First-principles data

compound	symmetry	system	method	remark	result	expt.
monoclinic W$_3$Nb$_2$S$_5$Se$_5$	Cm	nanosheet, 1 monolayer	DFT (r2SCAN)	-	computed lowest direct bandgap 0.289 eV	-
rhombohedral Ta$_2$BP	R-3m	(11-20) surface, 10.0-Å-thick slab	DFT (PBEsol)	-	mean nearest-neighbour distance 2.279 Å; separation of the film's two opposite outermost atomic planes 8.947 Å; shortest nearest-neighbor distance 2.155 Å	-
body-centered cubic strontium	-	(110) surface, 13.2-Å-thick slab	DFT-LDA	-	E$_{vac}$ − E$_F$ 1.3 eV	Sr (fcc, Fm-3m): work function 2.74 eV (photoelectric)
AgTaO3	R-3c	Ti substituting for Ta, 1 in 8	SCAN	doubtful: it includes the strain energy of another functional's geometry	substitution energy E$_{sub}$ 1.4 eV	-
CdI2-type platinum diselenide	-	nanosheet, 1 monolayer	PBE+D3(BJ)	-	computed lowest direct bandgap 1.536 eV	-
Cd2Zn2Se3Te	Cm	(010) surface, 4.2 Å film	DFT (r2SCAN)	doubtful: it includes the strain energy of another functional's geometry	γ$_{surf}$ 0.2 J m⁻²	-
alpha-tungsten monoboride	-	(110) surface, 5.5-Å-thick slab	DFT-LDA	-	mean density of states in a window of roughly ±0.4 eV centred on E$_F$ 0.449 states/eV per atom	-
monoclinic SnGe$_4$SiN$_8$	Pm	neutral $\mathrm{H_{i}}$ center, 28-atom cell, chemical potentials of the pure elements	DFT (PBEsol)	-	ΔE$_f$ 0.9 eV	-
TaNb2V3N6	Amm2	-	DFT (PBEsol)	-	heat of formation -1.3 eV/atom	-
rock-salt barium telluride	Fm-3m	(110) surface, 14.7-Å-thick slab	hybrid DFT (HSE06)	-	ionization potential 4.4 eV	BaTe (cubic, Fm-3m): ionisation energy 4.8 eV (298 K, photoelectric threshold)
rhombohedral TaS$_2$ (tantalum disulfide)	R-3m	nanosheet, N = 4 layers	DFT-LDA	-	mean density of states in a window of roughly ±0.2 eV centred on E$_F$ 0.535 states/eV per atom	-
rhombohedral GeBi$_2$Te$_4$	R3m	nanosheet, N = 2 layers	hybrid DFT (HSE06)	doubtful: the step to a band edge, which was taken from another method's bands, may not hold here	E$_{vac}$ − E$_F$ 4.3 eV	-